Relaxed structures from a DFT study of Si on C's site at the Si core of the basal 90° Shockley partial in SiC (P63mc)

They can include metastable forms and reference structures, such as a clean host or a free molecule. Learned potentials proposed many of the starting structures, and made any amorphous part.

The defect in the dipole's cell (C447Si449, charge +2), relaxed in r2SCAN:
896
Lattice="19.5527 -20.1928 -1.5565 17.7566 20.1928 1.5522 0 0 12.3107" pbc="T T T"
Si 8.976 -2.386 -0.185
C 8.89 -5.503 -0.063
C 17.583 -17.959 -0.01
Si 19.379 -17.336 -0.007
C 19.456 -15.446 -0.009
Si 15.944 -14.785 -0.011
Si 21.247 -14.822 -0.01
C 15.969 -12.9 -0.011
C 21.283 -12.921 -0.012
Si 14.206 -12.268 -0.012
Si 19.513 -12.285 -0.011
Si 24.852 -12.317 -0.018
C 14.203 -10.399 -0.012
C 19.519 -10.395 -0.011
C 24.861 -10.407 -0.011
Si 12.428 -9.785 -0.014
Si 17.741 -9.763 -0.011
Si 23.08 -9.762 -0.011
Si 28.431 -9.778 -0.015
C 12.41 -7.914 -0.019
C 17.717 -7.872 -0.01
C 23.067 -7.85 -0.008
C 28.44 -7.85 -0.009
Si 8.883 -7.35 -0.035
Si 14.169 -7.28 -0.012
Si 30.244 -7.25 -0.003
Si 19.484 -7.242 -0.009
Si 24.847 -7.213 -0.009
C 14.127 -5.404 -0.008
C 19.429 -5.351 -0.007
C 24.812 -5.296 -0.003
C 30.277 -5.346 0.002
Si 10.644 -4.886 -0.019
Si 5.412 -4.811 -0.021
Si 15.87 -4.748 -0.006
Si 21.19 -4.71 -0.007
Si 32.092 -4.706 -0.007
Si 26.597 -4.64 0.022
C 10.653 -3.056 -0.009
C 5.494 -2.925 -0.019
C 15.771 -2.856 0.002
C 21.074 -2.811 -0.007
C 32.239 -2.793 0.017
Si 13.986 -2.254 0.004
Si 3.796 -2.237 0.011
Si 19.254 -2.199 -0.003
Si 24.59 -2.129 0.036
C 13.785 -0.366 0.028
C 19.051 -0.312 0.001
C 36.011 -0.301 -0.001
C 26.473 -2.688 0.116
C 4.058 -0.345 0.072
Si 5.937 0.244 0.123
Si 11.99 0.228 0.071
Si 30.526 -2.049 0.154
Si 27.172 0.561 0.332
Si 9.407 0.204 1.202
C 8.074 -3.027 1.362
Si 25.04 0.544 1.432
C 8.969 2.094 1.413
C 20.235 -17.978 1.535
C 22.121 -15.466 1.53
C 16.806 -15.428 1.528
Si 23.922 -14.853 1.523
Si 18.588 -14.803 1.528
C 13.324 -12.879 1.528
C 18.622 -12.91 1.527
C 23.952 -12.942 1.523
Si 16.857 -12.276 1.527
Si 22.179 -12.297 1.526
C 11.548 -10.407 1.526
C 16.858 -10.396 1.527
C 22.188 -10.396 1.528
C 27.538 -10.416 1.524
Si 9.771 -9.802 1.523
Si 15.083 -9.772 1.527
Si 20.406 -9.763 1.529
Si 25.759 -9.762 1.525
C 9.764 -7.941 1.511
C 15.06 -7.891 1.526
C 20.386 -7.863 1.531
C 25.759 -7.835 1.528
Si 11.528 -7.322 1.526
Si 16.82 -7.255 1.529
Si 22.16 -7.231 1.531
Si 27.548 -7.199 1.53
C 6.258 -5.455 1.515
C 11.508 -5.463 1.529
C 16.768 -5.37 1.532
C 22.108 -5.333 1.533
C 27.555 -5.264 1.539
Si 8.031 -4.875 1.457
Si 13.239 -4.786 1.53
Si 18.52 -4.727 1.533
Si 23.877 -4.685 1.536
Si 29.392 -4.674 1.534
C 2.895 -2.87 1.542
C 13.166 -2.896 1.542
C 18.407 -2.832 1.537
Si 6.377 -2.357 1.526
Si 11.395 -2.31 1.526
Si 16.604 -2.217 1.543
Si 21.913 -2.18 1.542
C 21.683 -0.293 1.537
C 33.366 -0.279 1.52
Si 19.88 0.332 1.544
Si 35.18 0.346 1.536
Si 29.943 0.436 1.516
C 19.721 2.223 1.544
Si 5.186 2.796 1.545
Si 10.753 2.755 1.516
Si 16.15 2.822 1.547
Si 21.458 2.875 1.543
Si 31.866 2.913 1.542
C 5.249 4.696 1.536
C 10.688 4.657 1.531
C 16.067 4.711 1.543
C 21.393 4.754 1.546
C 31.921 4.789 1.543
Si 7.058 5.304 1.509
Si 12.469 5.312 1.539
Si 17.835 5.357 1.543
Si 28.425 5.468 1.545
C 7.076 7.225 1.527
C 12.445 7.222 1.541
C 17.799 7.251 1.543
C 23.117 7.288 1.547
C 28.425 7.326 1.541
Si 10.655 7.844 1.538
Si 16.012 7.868 1.543
Si 21.339 7.893 1.544
Si 26.65 7.923 1.546
C 10.659 9.762 1.543
C 16.008 9.763 1.544
C 21.329 9.768 1.542
C 26.643 9.779 1.538
Si 14.23 10.396 1.543
Si 19.558 10.398 1.543
Si 24.866 10.388 1.54
C 14.253 12.306 1.546
C 19.573 12.288 1.544
C 24.866 12.253 1.535
Si 16.043 12.927 1.546
Si 21.349 12.9 1.542
C 16.1 14.824 1.549
C 21.392 14.782 1.543
Si 17.899 15.449 1.55
C 23.742 -2.785 1.552
C 29.467 -2.765 1.591
Si 33.165 -2.18 1.55
Si 27.655 -2.108 1.589
C 11.155 -0.422 1.592
C 1.349 -0.316 1.552
C 16.391 -0.331 1.561
Si 3.16 0.304 1.568
Si 14.567 0.285 1.585
C 3.356 2.195 1.552
C 14.382 2.177 1.551
C 30.083 2.31 1.559
C 24.911 2.387 1.551
Si 26.659 3.009 1.59
C 26.663 4.852 1.57
Si 23.14 5.415 1.552
C 18.015 17.348 1.556
Si 16.271 17.994 1.555
C 28.164 -0.24 1.674
C 6.748 -0.522 1.758
C 8.279 -0.527 2.472
Si 8.81 -2.357 2.906
Si 8.882 -7.337 3.045
C 8.879 -5.478 3.02
Si 10.617 -4.83 3.049
Si 24.672 -2.131 3.046
C 24.403 -0.241 3.008
C 30.776 -0.248 3.027
Si 7.944 2.717 2.972
C 7.955 4.639 3.026
C 17.576 -17.961 3.066
Si 19.374 -17.336 3.07
C 19.453 -15.446 3.067
Si 15.952 -14.775 3.068
Si 21.245 -14.821 3.066
C 15.975 -12.895 3.067
C 21.281 -12.92 3.065
Si 14.208 -12.269 3.068
Si 19.511 -12.285 3.067
Si 24.855 -12.315 3.058
C 14.205 -10.401 3.066
C 19.518 -10.395 3.068
C 24.865 -10.401 3.064
Si 12.431 -9.79 3.064
Si 17.74 -9.765 3.067
Si 23.083 -9.759 3.066
Si 28.432 -9.769 3.063
C 12.416 -7.924 3.059
C 17.716 -7.873 3.068
C 23.074 -7.846 3.068
C 28.442 -7.834 3.072
Si 14.17 -7.281 3.063
Si 19.484 -7.243 3.069
Si 24.856 -7.205 3.068
Si 30.239 -7.222 3.076
C 14.13 -5.406 3.064
C 19.428 -5.352 3.072
C 24.829 -5.288 3.068
C 30.268 -5.3 3.085
Si 5.413 -4.817 3.065
Si 15.869 -4.746 3.071
Si 21.19 -4.712 3.073
Si 32.093 -4.706 3.075
Si 26.619 -4.629 3.071
C 5.501 -2.94 3.072
C 10.576 -2.936 3.056
C 15.766 -2.853 3.078
C 21.067 -2.816 3.078
C 32.188 -2.797 3.084
C 26.572 -2.687 3.071
Si 3.793 -2.247 3.08
Si 13.975 -2.248 3.086
Si 19.251 -2.201 3.079
Si 30.406 -2.131 3.102
C 13.698 -0.366 3.141
C 3.977 -0.349 3.11
C 19.046 -0.315 3.078
C 36.011 -0.301 3.08
Si 5.771 0.241 3.146
Si 0.518 0.325 3.096
Si 17.241 0.313 3.089
Si 22.533 0.367 3.055
Si 32.569 0.38 3.062
C 6.071 2.131 3.067
C 11.662 2.119 3.087
C 17.069 2.205 3.084
C 22.352 2.25 3.082
C 32.706 2.263 3.079
C 27.523 2.377 3.139
Si 2.494 2.833 3.094
Si 13.451 2.781 3.09
Si 18.819 2.847 3.081
Si 24.063 2.942 3.102
Si 34.493 2.881 3.078
Si 29.277 3.015 3.087
C 13.377 4.679 3.081
C 18.74 4.732 3.082
C 24.029 4.805 3.099
C 29.296 4.857 3.083
Si 9.759 5.274 3.065
Si 15.156 5.333 3.083
Si 20.495 5.379 3.083
Si 31.07 5.446 3.081
Si 25.779 5.455 3.105
C 9.758 7.203 3.075
C 15.123 7.236 3.082
C 20.463 7.265 3.083
C 25.769 7.315 3.089
Si 7.977 7.855 3.07
Si 13.334 7.853 3.082
Si 18.681 7.88 3.082
Si 23.992 7.911 3.085
Si 29.309 7.927 3.081
C 13.336 9.759 3.083
C 18.673 9.766 3.082
C 23.983 9.773 3.08
Si 11.557 10.4 3.085
Si 16.899 10.398 3.082
Si 22.211 10.394 3.081
C 11.577 12.319 3.094
C 16.921 12.297 3.084
C 22.218 12.272 3.08
Si 13.371 12.939 3.088
Si 18.703 12.918 3.084
Si 23.991 12.871 3.073
C 13.419 14.845 3.09
C 18.758 14.808 3.087
Si 20.544 15.428 3.085
Si 15.233 15.461 3.091
C 15.359 17.364 3.102
Si 18.922 17.979 3.096
Si 11.819 0.219 3.188
Si 27.839 0.577 3.39
Si 8.342 0.213 4.293
C 8.06 -3.006 4.496
Si 30.007 0.555 4.511
C 8.797 2.08 4.503
C 20.234 -17.976 4.607
C 22.12 -15.463 4.603
C 16.805 -15.43 4.606
Si 18.588 -14.804 4.607
Si 23.922 -14.85 4.597
C 13.321 -12.883 4.606
C 18.622 -12.911 4.606
C 23.953 -12.939 4.597
Si 16.857 -12.276 4.607
Si 22.179 -12.295 4.602
C 11.548 -10.407 4.603
C 16.858 -10.395 4.606
C 22.189 -10.394 4.604
C 27.538 -10.413 4.599
Si 9.772 -9.803 4.598
Si 15.083 -9.771 4.605
Si 20.407 -9.761 4.606
Si 25.759 -9.759 4.603
C 9.764 -7.943 4.584
C 15.059 -7.889 4.604
C 20.39 -7.859 4.607
C 25.759 -7.831 4.607
Si 11.527 -7.319 4.589
Si 16.819 -7.255 4.607
Si 22.166 -7.226 4.607
Si 27.543 -7.188 4.611
C 6.259 -5.461 4.597
C 11.506 -5.457 4.582
C 16.766 -5.371 4.61
C 22.122 -5.325 4.609
C 27.534 -5.246 4.622
Si 8.022 -4.866 4.556
Si 13.245 -4.797 4.604
Si 18.518 -4.728 4.611
Si 23.898 -4.675 4.608
Si 29.343 -4.624 4.609
C 2.902 -2.865 4.621
C 13.18 -2.917 4.614
C 18.401 -2.834 4.614
C 23.807 -2.766 4.602
C 29.338 -2.638 4.606
Si 11.414 -2.364 4.626
Si 6.381 -2.298 4.609
Si 16.602 -2.218 4.618
Si 21.941 -2.179 4.606
Si 33.141 -2.18 4.61
C 1.368 -0.316 4.642
C 16.402 -0.331 4.625
C 21.701 -0.294 4.589
C 33.358 -0.282 4.606
Si 14.591 0.287 4.641
Si 19.884 0.332 4.608
Si 35.173 0.344 4.616
Si 25.111 0.403 4.59
C 3.371 2.189 4.635
C 14.397 2.179 4.624
C 19.72 2.222 4.619
C 24.957 2.29 4.629
C 30.129 2.393 4.622
Si 10.683 2.682 4.599
Si 5.207 2.782 4.628
Si 16.157 2.825 4.622
Si 21.457 2.873 4.618
Si 31.896 2.948 4.62
C 10.655 4.616 4.61
C 5.257 4.686 4.616
C 16.071 4.713 4.62
C 21.393 4.754 4.622
C 26.662 4.837 4.645
C 31.936 4.812 4.62
Si 7.065 5.291 4.588
Si 12.452 5.292 4.617
Si 17.837 5.358 4.62
Si 23.136 5.423 4.627
Si 28.423 5.462 4.63
C 7.079 7.218 4.605
C 12.436 7.211 4.618
C 17.8 7.252 4.621
C 23.115 7.292 4.624
C 28.424 7.322 4.622
Si 10.651 7.846 4.615
Si 16.013 7.868 4.62
Si 21.337 7.895 4.622
Si 26.649 7.923 4.625
C 10.656 9.764 4.62
C 16.009 9.763 4.621
C 21.328 9.769 4.62
C 26.642 9.778 4.615
Si 14.232 10.397 4.621
Si 19.557 10.398 4.621
Si 24.867 10.39 4.617
C 14.256 12.306 4.624
C 19.573 12.287 4.622
C 24.867 12.257 4.612
Si 16.046 12.926 4.624
Si 21.348 12.899 4.62
C 16.103 14.823 4.627
C 21.392 14.78 4.621
Si 17.901 15.449 4.627
C 18.019 17.349 4.636
Si 16.276 17.993 4.636
Si 27.391 -2.084 4.662
C 6.596 -0.403 4.688
Si 3.189 0.3 4.668
Si 26.663 2.985 4.671
C 11.025 -0.534 4.837
C 26.909 -0.232 4.758
C 9.484 -0.555 5.514
Si 8.976 -2.386 5.971
C 17.585 -17.96 6.141
Si 19.38 -17.336 6.146
C 19.457 -15.446 6.145
Si 15.944 -14.785 6.145
Si 21.248 -14.821 6.144
C 15.97 -12.9 6.144
C 21.283 -12.92 6.142
Si 14.206 -12.268 6.144
Si 19.513 -12.285 6.143
Si 24.853 -12.313 6.135
C 14.203 -10.398 6.143
C 19.519 -10.394 6.143
C 24.864 -10.4 6.141
Si 12.428 -9.785 6.141
Si 17.741 -9.763 6.144
Si 23.082 -9.758 6.143
Si 28.433 -9.77 6.139
C 12.41 -7.914 6.136
C 17.717 -7.872 6.145
C 23.073 -7.845 6.146
C 28.442 -7.835 6.146
Si 8.882 -7.35 6.12
Si 14.168 -7.28 6.143
Si 19.485 -7.242 6.146
Si 24.855 -7.204 6.147
Si 30.239 -7.222 6.136
C 8.89 -5.503 6.092
C 14.127 -5.405 6.147
C 19.43 -5.351 6.147
C 30.267 -5.299 6.131
Si 10.644 -4.886 6.136
Si 5.412 -4.811 6.134
Si 15.869 -4.748 6.149
Si 21.191 -4.71 6.146
Si 32.09 -4.699 6.142
C 10.653 -3.056 6.147
C 5.496 -2.926 6.137
C 21.072 -2.813 6.14
C 32.175 -2.784 6.136
Si 19.253 -2.2 6.149
Si 30.382 -2.122 6.1
C 24.269 -0.258 6.107
C 36.018 -0.303 6.147
C 30.647 -0.219 6.082
Si 22.489 0.363 6.135
Si 32.524 0.381 6.131
C 11.689 2.12 6.142
Si 7.955 2.721 6.091
C 7.958 4.642 6.125
Si 9.759 5.278 6.144
Si 7.978 7.857 6.146
C 24.827 -5.286 6.152
Si 26.618 -4.627 6.184
C 15.77 -2.857 6.157
C 26.567 -2.683 6.237
Si 13.985 -2.254 6.159
Si 3.798 -2.238 6.167
Si 24.644 -2.13 6.166
C 13.784 -0.367 6.184
C 4.059 -0.345 6.227
C 19.051 -0.313 6.153
Si 11.989 0.228 6.227
Si 0.512 0.327 6.166
Si 17.233 0.312 6.166
C 6.101 2.139 6.184
C 17.066 2.204 6.163
C 22.348 2.25 6.154
C 32.699 2.262 6.155
C 27.515 2.358 6.221
Si 2.492 2.836 6.167
Si 13.464 2.793 6.154
Si 18.819 2.845 6.159
Si 24.063 2.942 6.153
Si 34.491 2.877 6.159
Si 29.267 2.975 6.176
C 13.382 4.686 6.156
C 18.739 4.73 6.16
C 24.028 4.804 6.159
C 29.291 4.833 6.166
Si 15.158 5.337 6.157
Si 20.495 5.378 6.16
Si 31.065 5.438 6.16
Si 25.78 5.45 6.179
C 9.758 7.204 6.152
C 15.124 7.238 6.158
C 20.463 7.264 6.16
C 25.769 7.312 6.166
Si 13.334 7.854 6.156
Si 18.681 7.88 6.16
Si 23.992 7.91 6.162
Si 29.31 7.928 6.159
C 13.335 9.76 6.158
C 18.674 9.765 6.16
C 23.984 9.772 6.157
Si 11.556 10.403 6.158
Si 16.9 10.397 6.16
Si 22.211 10.393 6.158
C 11.578 12.323 6.162
C 16.923 12.296 6.162
C 22.218 12.271 6.158
Si 13.373 12.939 6.163
Si 18.704 12.917 6.161
Si 23.992 12.868 6.153
C 13.424 14.845 6.166
C 18.76 14.808 6.164
Si 20.546 15.43 6.163
Si 15.234 15.461 6.166
C 15.346 17.365 6.17
Si 18.929 17.98 6.175
Si 5.938 0.243 6.279
Si 27.194 0.552 6.506
Si 9.406 0.203 7.357
C 8.074 -3.027 7.518
Si 8.031 -4.875 7.613
C 29.468 -2.762 7.63
Si 25.05 0.541 7.589
C 8.968 2.094 7.568
C 20.236 -17.978 7.688
C 22.121 -15.465 7.684
C 16.811 -15.423 7.682
Si 23.922 -14.852 7.676
Si 18.591 -14.8 7.683
C 13.324 -12.879 7.683
C 18.624 -12.908 7.682
C 23.952 -12.942 7.675
Si 16.858 -12.276 7.682
Si 22.179 -12.296 7.68
C 11.548 -10.407 7.681
C 16.858 -10.395 7.682
C 22.188 -10.396 7.681
C 27.538 -10.416 7.676
Si 9.772 -9.802 7.678
Si 15.083 -9.772 7.682
Si 20.406 -9.762 7.683
Si 25.759 -9.762 7.68
C 9.764 -7.941 7.666
C 15.06 -7.891 7.681
C 20.386 -7.862 7.684
C 25.759 -7.835 7.685
Si 11.528 -7.322 7.681
Si 16.82 -7.255 7.684
Si 22.16 -7.231 7.684
Si 27.548 -7.198 7.691
C 6.258 -5.455 7.671
C 11.508 -5.463 7.685
C 16.768 -5.37 7.687
C 22.109 -5.333 7.686
C 27.556 -5.263 7.704
Si 13.239 -4.786 7.685
Si 18.52 -4.727 7.687
Si 23.878 -4.685 7.686
Si 29.393 -4.672 7.684
C 2.896 -2.87 7.697
C 13.166 -2.896 7.698
C 18.407 -2.832 7.69
C 23.745 -2.784 7.673
Si 6.377 -2.357 7.682
Si 11.395 -2.311 7.682
Si 16.604 -2.217 7.697
Si 21.916 -2.18 7.68
Si 33.169 -2.179 7.663
C 11.155 -0.422 7.748
C 1.349 -0.316 7.706
C 16.391 -0.331 7.715
C 21.689 -0.293 7.679
C 33.381 -0.279 7.654
Si 3.16 0.304 7.723
Si 14.567 0.285 7.739
Si 19.882 0.332 7.692
Si 35.185 0.345 7.679
Si 29.941 0.442 7.662
C 3.356 2.195 7.706
C 14.382 2.177 7.706
C 19.722 2.222 7.696
C 30.083 2.315 7.704
C 24.916 2.384 7.71
Si 5.187 2.797 7.699
Si 10.753 2.755 7.671
Si 16.15 2.822 7.701
Si 21.459 2.874 7.695
Si 31.867 2.914 7.698
C 5.25 4.696 7.69
C 10.688 4.657 7.686
C 16.067 4.712 7.698
C 21.394 4.754 7.699
C 26.665 4.846 7.728
C 31.922 4.79 7.697
Si 7.058 5.304 7.663
Si 12.469 5.312 7.695
Si 17.835 5.357 7.698
Si 23.14 5.414 7.703
Si 28.426 5.468 7.705
C 7.076 7.226 7.681
C 12.444 7.222 7.696
C 17.799 7.251 7.698
C 23.117 7.287 7.7
C 28.425 7.326 7.698
Si 10.653 7.845 7.692
Si 16.012 7.868 7.698
Si 21.339 7.893 7.699
Si 26.65 7.923 7.702
C 10.657 9.763 7.694
C 16.009 9.763 7.699
C 21.329 9.767 7.698
C 26.643 9.779 7.693
Si 14.232 10.395 7.698
Si 19.558 10.397 7.699
Si 24.866 10.388 7.695
C 14.257 12.304 7.7
C 19.574 12.287 7.7
C 24.866 12.253 7.69
Si 16.046 12.925 7.7
Si 21.349 12.9 7.697
C 16.104 14.821 7.702
C 21.393 14.781 7.699
Si 17.901 15.448 7.704
C 18.02 17.346 7.707
Si 16.279 17.992 7.702
Si 27.655 -2.106 7.756
Si 26.666 2.999 7.759
C 6.748 -0.522 7.914
C 28.157 -0.24 7.871
C 8.279 -0.527 8.627
Si 30.557 -2.041 9.041
Si 8.81 -2.357 9.061
C 30.853 -0.181 9.126
Si 7.944 2.717 9.127
C 17.582 -17.958 9.222
Si 19.377 -17.335 9.225
C 19.455 -15.444 9.223
Si 15.954 -14.774 9.223
Si 21.246 -14.82 9.221
C 15.976 -12.894 9.223
C 21.282 -12.92 9.22
Si 14.209 -12.27 9.223
Si 19.513 -12.284 9.222
Si 24.854 -12.319 9.212
C 14.205 -10.401 9.222
C 19.518 -10.394 9.222
C 24.862 -10.408 9.216
Si 12.431 -9.79 9.219
Si 17.74 -9.764 9.222
Si 23.08 -9.763 9.22
Si 28.431 -9.777 9.217
C 12.416 -7.924 9.215
C 17.716 -7.873 9.223
C 23.067 -7.85 9.222
C 28.44 -7.849 9.227
Si 8.882 -7.337 9.2
Si 14.171 -7.281 9.219
Si 30.245 -7.252 9.214
Si 19.483 -7.243 9.224
Si 24.847 -7.214 9.224
C 8.879 -5.479 9.175
C 14.131 -5.405 9.22
C 19.428 -5.352 9.226
C 30.28 -5.35 9.212
C 24.814 -5.298 9.224
Si 5.412 -4.817 9.22
Si 10.617 -4.83 9.205
Si 15.87 -4.746 9.226
Si 21.189 -4.712 9.225
Si 32.096 -4.711 9.223
Si 26.599 -4.641 9.233
C 5.5 -2.939 9.228
C 10.576 -2.936 9.212
C 15.768 -2.853 9.234
C 21.071 -2.815 9.225
C 32.253 -2.803 9.202
C 26.482 -2.689 9.197
Si 3.791 -2.247 9.236
Si 13.976 -2.247 9.241
Si 19.253 -2.201 9.23
Si 24.623 -2.13 9.179
C 19.048 -0.314 9.229
C 36.011 -0.3 9.231
C 24.375 -0.236 9.157
Si 0.516 0.325 9.249
Si 17.242 0.313 9.242
Si 22.523 0.368 9.202
Si 32.603 0.4 9.198
C 6.07 2.131 9.223
C 11.662 2.119 9.242
C 17.069 2.205 9.238
C 22.345 2.253 9.235
C 32.725 2.278 9.229
Si 2.494 2.833 9.248
Si 13.452 2.781 9.245
Si 18.819 2.847 9.234
Si 34.502 2.888 9.232
Si 29.282 3.006 9.25
C 7.955 4.639 9.181
C 13.377 4.679 9.236
C 18.74 4.731 9.236
C 29.3 4.852 9.239
Si 9.759 5.274 9.22
Si 15.156 5.333 9.238
Si 20.495 5.379 9.237
Si 31.072 5.445 9.238
C 9.757 7.202 9.23
C 15.124 7.236 9.237
C 20.463 7.265 9.237
C 25.769 7.315 9.244
Si 7.977 7.855 9.224
Si 13.334 7.853 9.237
Si 18.681 7.88 9.237
Si 23.991 7.91 9.24
Si 29.31 7.927 9.237
C 13.336 9.759 9.237
C 18.673 9.766 9.237
C 23.983 9.773 9.235
Si 11.557 10.4 9.231
Si 16.899 10.398 9.238
Si 22.21 10.394 9.236
C 11.577 12.318 9.228
C 16.921 12.297 9.24
C 22.218 12.272 9.236
Si 13.372 12.939 9.236
Si 18.703 12.917 9.239
Si 23.991 12.871 9.229
C 13.42 14.845 9.236
C 18.758 14.808 9.242
Si 20.545 15.428 9.24
Si 15.234 15.461 9.239
C 15.362 17.362 9.233
Si 18.922 17.979 9.25
C 13.698 -0.366 9.296
C 3.975 -0.349 9.266
Si 5.77 0.241 9.302
Si 11.819 0.219 9.343
C 27.533 2.367 9.304
Si 24.054 2.949 9.254
C 24.026 4.81 9.251
Si 25.778 5.455 9.259
Si 27.866 0.557 9.607
Si 8.342 0.213 10.449
Si 30.008 0.514 10.646
C 9.765 -7.943 10.739
Si 11.527 -7.319 10.744
C 11.506 -5.457 10.737
Si 8.022 -4.866 10.711
C 8.06 -3.006 10.651
Si 29.26 -2.561 10.749
C 21.692 -0.291 10.743
Si 25.047 0.437 10.748
C 8.797 2.08 10.658
Si 7.065 5.29 10.743
C 20.233 -17.976 10.764
C 22.12 -15.464 10.759
C 16.809 -15.426 10.762
Si 23.922 -14.851 10.752
Si 18.59 -14.802 10.762
C 13.321 -12.885 10.762
C 18.623 -12.909 10.761
C 23.952 -12.941 10.752
Si 16.858 -12.276 10.762
Si 22.179 -12.297 10.758
C 11.549 -10.407 10.758
C 16.858 -10.395 10.762
C 22.188 -10.397 10.76
C 27.535 -10.42 10.754
Si 9.772 -9.803 10.753
Si 15.083 -9.771 10.76
Si 20.406 -9.762 10.761
Si 25.751 -9.774 10.758
C 15.059 -7.889 10.76
C 20.387 -7.861 10.763
C 25.74 -7.858 10.763
Si 16.82 -7.255 10.762
Si 22.162 -7.229 10.763
Si 27.517 -7.229 10.767
C 6.259 -5.461 10.753
C 16.767 -5.37 10.765
C 22.114 -5.328 10.764
C 27.49 -5.317 10.778
Si 13.246 -4.797 10.759
Si 29.328 -4.82 10.76
Si 18.519 -4.727 10.766
Si 23.887 -4.679 10.763
C 2.897 -2.864 10.777
C 13.181 -2.917 10.769
C 18.406 -2.833 10.769
C 23.787 -2.766 10.757
Si 11.414 -2.364 10.782
Si 6.38 -2.298 10.764
Si 16.605 -2.217 10.773
Si 21.93 -2.177 10.761
Si 33.153 -2.168 10.764
Si 27.094 -1.986 10.825
C 6.596 -0.403 10.844
C 1.363 -0.316 10.798
C 16.404 -0.331 10.78
C 33.369 -0.27 10.76
Si 3.186 0.3 10.824
Si 14.592 0.287 10.796
Si 19.88 0.333 10.763
Si 35.176 0.345 10.771
C 3.37 2.189 10.791
C 14.397 2.179 10.779
C 19.716 2.222 10.774
C 24.934 2.314 10.784
C 30.144 2.374 10.776
Si 10.684 2.682 10.754
Si 5.206 2.782 10.783
Si 16.158 2.825 10.777
Si 21.452 2.874 10.773
Si 31.9 2.945 10.774
Si 26.657 2.984 10.82
C 10.655 4.616 10.766
C 5.256 4.686 10.771
C 16.072 4.713 10.775
C 21.391 4.755 10.777
C 26.659 4.837 10.799
C 31.94 4.811 10.775
Si 12.452 5.291 10.772
Si 17.837 5.358 10.776
Si 23.134 5.425 10.781
Si 28.424 5.457 10.784
C 7.079 7.217 10.759
C 12.437 7.211 10.773
C 17.8 7.252 10.776
C 23.114 7.294 10.779
C 28.424 7.319 10.778
Si 10.652 7.845 10.769
Si 16.014 7.868 10.775
Si 21.337 7.895 10.777
Si 26.65 7.922 10.78
C 10.658 9.763 10.772
C 16.009 9.764 10.776
C 21.327 9.769 10.775
C 26.643 9.777 10.771
Si 14.231 10.398 10.776
Si 19.557 10.398 10.776
Si 24.867 10.389 10.772
C 14.253 12.308 10.777
C 19.572 12.287 10.778
C 24.867 12.257 10.767
Si 16.044 12.927 10.778
Si 21.348 12.899 10.775
C 16.1 14.825 10.781
C 21.391 14.78 10.777
Si 17.899 15.45 10.782
C 18.015 17.35 10.788
Si 16.271 17.994 10.784
C 26.789 -0.163 10.924
C 11.025 -0.534 10.992
C 9.484 -0.555 11.669
Si 7.955 2.721 12.246
C 24.232 -0.252 12.272
C 30.716 -0.166 12.276
Si 0.508 0.327 12.326
Si 17.234 0.312 12.323
Si 22.469 0.365 12.3
Si 32.544 0.402 12.292
C 6.101 2.14 12.339
C 11.689 2.12 12.297
C 17.066 2.204 12.319
C 22.338 2.253 12.312
C 32.715 2.276 12.314
Si 2.491 2.836 12.323
Si 13.464 2.793 12.309
Si 18.818 2.845 12.316
Si 34.497 2.884 12.314
Si 24.051 2.952 12.308
Si 29.272 2.96 12.323
C 7.958 4.642 12.281
C 13.382 4.686 12.311
C 18.739 4.73 12.316
C 24.024 4.811 12.317
C 29.292 4.824 12.32
Si 9.76 5.277 12.3
Si 15.159 5.337 12.312
Si 20.495 5.378 12.317
Si 31.065 5.435 12.314
Si 25.777 5.453 12.331
C 9.759 7.204 12.307
C 15.125 7.237 12.314
C 20.463 7.264 12.316
C 25.768 7.314 12.321
Si 7.977 7.854 12.302
Si 13.335 7.852 12.311
Si 18.681 7.88 12.316
Si 23.991 7.91 12.318
Si 29.31 7.928 12.314
C 13.336 9.758 12.313
C 18.673 9.766 12.315
C 23.983 9.773 12.312
Si 11.558 10.397 12.313
Si 16.899 10.398 12.316
Si 22.21 10.394 12.314
C 11.578 12.314 12.317
C 16.92 12.298 12.317
C 22.218 12.271 12.313
Si 13.371 12.939 12.318
Si 18.702 12.918 12.317
Si 23.992 12.868 12.308
C 13.421 14.848 12.321
C 18.757 14.81 12.32
Si 20.544 15.431 12.319
Si 15.233 15.465 12.321
C 15.351 17.368 12.325
Si 18.923 17.98 12.331
C 27.51 2.364 12.372
